Simulation summary

We ran HSE06 on r2SCAN geometries on a Ga atom (bonded to 5 O; to 4 O without the defect; 3.35 Å from the defect) at an O vacancy (charge +2; the missing O was bonded to 1 In and 2 Ga; nearest metals Ga at 2.1 Å, In at 2.2 Å, Ga at 2.4 Å, Zn at 3.0 Å and Ga at 3.0 Å) in a-InGaZnO$_{4}$ (cooling rate 270 K/ps) (remark: such values missed their lab check; a learned potential made the glass; includes a lasting rearrangement of the glass) and found that its C_Q(⁷¹Ga) is 10.4 MHz.
When the reaction O-H* + (O)2Zr(C5H5)(NMe2)* → (O)3Zr(C5H5)* + HNMe2 (later ligand exchange; following O-H* + ZrCp(NMe2)3 → O-Zr(C5H5)(NMe2)2* + HNMe2 and then O-H* + O-Zr(C5H5)(NMe2)2* → (O)2Zr(C5H5)(NMe2)* + HNMe2; the grafted Zr is bonded to two O of the surface) on amorphous SiO2 with 4.1 OH per nm² (1.45 nm² cell) is calculated with RPBE//r2SCAN+rVV10 (remark: r2SCAN+rVV10 missed its lab check on barriers; may be largely strain; one patch of a glass that a learned potential made), the activation energy is 0.19 eV, the reverse barrier from the adsorbed products is 0.14 eV and the overall activation energy, largest rise from any state to a later one, with desorption included is 0.19 eV.
We ran HSE06-D3(BJ)//r2SCAN+rVV10 on the reaction Hf* + 4 F* + HI(g) → Hf vacancy + HfF3I(g) + HF(g) at a top Hf atom (originally bonded to already come out onto the surface, 6.3 Å from its site, and has 6 F) on fluorinated ($\bar{1}$11) surface of monoclinic HfO$_{2}$ with 18.3 F atoms per nm² (reconstructed surface, 1.31 nm² cell) (remark: r2SCAN+rVV10 missed its lab check on which materials etch; the surface has many rebuilt forms, and lower ones may exist; the surface is metastable, as it has a lower form) and found that its overall ΔE per removed atom is 2.87 eV.
We ran DFT (r2SCAN) on Mn at the [1$\bar{1}$00](11$\bar{2}$2) STGB in hcp Ru (tilt axis [1$\bar{1}$00], boundary plane (11$\bar{2}$2)) (one impurity atom per 0.95 nm²) (remark: not checked against measurements; the host has moments that may be an artifact) and found that its surface binding energy of the solute relative to a substitutional site in bulk Ru, negative for binding, at the most stable site on either fracture surface is -0.92 eV.